Computed values

Compound & Space group & Case & Functional & Remark & Smallest-magnitude principal value of the ¹¹B hyperfine tensor [MHz] & ¹¹B principal hyperfine component A$_2$ (intermediate in magnitude) [MHz] & ¹¹B principal hyperfine component A$_{zz}$ (largest in magnitude) [MHz] & Core polarisation term of the ¹¹B isotropic HFCC [MHz] \\
\hline
h-BN & P63/mmc & vacancy of B next to a vacancy of N, at the measured lattice, charge -1, spin 1/2, about C2v symmetry, nucleus: B with 3 N at 1.43 to 1.45 Å, 3.78 Å from the atom with the most spin, mean of 2 alike & HSE06 & in a test radical the isotropic part was over 25% off the all-electron value & 1.16 & 1.47 & 2.84 & -0.11 \\